Formula  Case  Functional  Remark  Adsorption energy of the intact molecule, negative when bound [eV]
bare TiN(100)  WOCl4 adsorbed on a full inhibitor layer of butanethiol (bound by BuSH → C4H9S* + ½ H2; 5.6 per nm²), less one molecule per cell,, 1.78 nm² cell  optB88-vdW//r2SCAN+rVV10  not checked against measurements; it binds more strongly between the inhibitors; the adsorbed precursor is ionized, so this holds only at about one per cell; the reference layer relaxed to a lower form  -1.05
HfO$_{2}$(-111) (monoclinic, hydroxylated, terminal OH 2.3/nm², bridging OH 2.3/nm²)  MoO2Cl2 adsorbed on a full inhibitor layer of aniline (bound by aniline + OH* → C6H6N* + H2O; 4.6 per nm²), 1.31 nm² cell  optB88-vdW//r2SCAN+rVV10  not checked against measurements  -0.41
Cu(111) (clean surface)  bis(ethylcyclopentadienyl)ruthenium adsorbed on a full inhibitor layer of 1,2-ethanedithiol (bound by ethanedithiol → C2H5S2* + ½ H2; 6.1 per nm²), less one molecule per cell,, 1.48 nm² cell  r2SCAN+rVV10  not checked against measurements; the reference layer relaxed to a lower form  -0.83
W(110) (clean surface)  bis(ethylcyclopentadienyl)ruthenium adsorbed on a full inhibitor layer of butanethiol (bound by BuSH → C4H9S* + ½ H2; 6.1 per nm²), 1.48 nm² cell  optB88-vdW//r2SCAN+rVV10  not checked against measurements  -0.61
α-cristobalite SiO2(101) with 4.9 single silanols per nm²  (cyclopentadienyl)tris(dimethylamido)hafnium adsorbed, 1.63 nm² cell  ωB97M-V//r2SCAN+rVV10  not checked against measurements  -1.13
Ru(0001) (clean surface)  tricarbonyl(trimethylenemethane)ruthenium adsorbed on a full inhibitor layer of benzenethiol (bound by PhSH → C6H5S* + ½ H2; 1.9 per nm²), 1.57 nm² cell  rev-vdW-DF2//r2SCAN+rVV10  not checked against measurements  -0.51